Computed values

DFT-r2SCAN run on Bi3Cu gate on a-ZrO2 (remark: a learned potential made the glass) finished: work function of the parted electrode = 4.02 eV, unrelaxed work of separation = 0.189 J/m²
DFT-r2SCAN run on Be3Ir gate on a-Al2O3 (remark: a learned potential made the glass) finished: work function of the parted electrode = 3.96 eV, unrelaxed work of separation = 3.16 J/m²
DFT-r2SCAN run on V on amorphous Al2O3 (remark: a learned potential made the glass) finished: work function of the parted electrode = 3.83 eV, unrelaxed work of separation = 3.11 J/m²
DFT-r2SCAN run on NiV on amorphous Al2O3 (remark: a learned potential made the glass) finished: work function of the parted electrode = 4.17 eV, unrelaxed work of separation = 2.14 J/m²
DFT-r2SCAN run on Mn3W gate on a-Al2O3 (remark: a learned potential made the glass) finished: work function of the parted electrode = 4.16 eV, unrelaxed work of separation = 2.46 J/m²
DFT-r2SCAN run on Ta3Si on amorphous ZrO2 (remark: a learned potential made the glass) finished: work function of the parted electrode = 3.85 eV, unrelaxed work of separation = 2.93 J/m²
DFT-r2SCAN run on NbNi gate on a-ZrO2 (remark: a learned potential made the glass) finished: work function of the parted electrode = 3.97 eV, unrelaxed work of separation = 3.01 J/m²
DFT-r2SCAN run on AlW gate on a-ZrO2 (remark: a learned potential made the glass) finished: work function of the parted electrode = 4.17 eV, unrelaxed work of separation = 2.29 J/m²
DFT-r2SCAN run on AgIr gate on a-ZrO2 (remark: a learned potential made the glass) finished: work function of the parted electrode = 4.12 eV, unrelaxed work of separation = 0.649 J/m²
DFT-r2SCAN run on BaIn on amorphous Al2O3 (remark: a learned potential made the glass) finished: work function of the parted electrode = 2.26 eV, unrelaxed work of separation = 1.83 J/m²
DFT-r2SCAN run on RuSn gate on a-Al2O3 (remark: a learned potential made the glass) finished: work function of the parted electrode = 4.41 eV, unrelaxed work of separation = 0.255 J/m²
DFT-r2SCAN run on Re3Cr on amorphous Al2O3 (remark: a learned potential made the glass) finished: work function of the parted electrode = 4.34 eV, unrelaxed work of separation = 2.54 J/m²
DFT-r2SCAN run on Ba3Hf gate on a-HfO2 (remark: a learned potential made the glass) finished: work function of the parted electrode = 2.42 eV
DFT-r2SCAN run on Hf3In gate on a-ZrO2 (remark: a learned potential made the glass) finished: work function of the parted electrode = 3.59 eV, unrelaxed work of separation = 3.34 J/m²
DFT-r2SCAN run on Pt3Si gate on a-Al2O3 (remark: a learned potential made the glass) finished: work function of the parted electrode = 5.14 eV, unrelaxed work of separation = 1.32 J/m²
DFT-r2SCAN run on Hf3Al gate on a-Al2O3 (remark: a learned potential made the glass) finished: work function of the parted electrode = 3.61 eV, unrelaxed work of separation = 3.04 J/m²